DFT results

| crystal | case | theory | remark | local moment on the B atom (charge +1, in its PAW sphere) [μB] | local moment on the B atom (charge -1, in its PAW sphere) [μB] |
|---|---|---|---|---|---|
| β-silicon nitride | point defect B_N, Wyckoff 2c, CN = 3 (Si), d_avg = 1.73 Å | r2SCAN | the spin is unsure | 0.24 | 0.31 |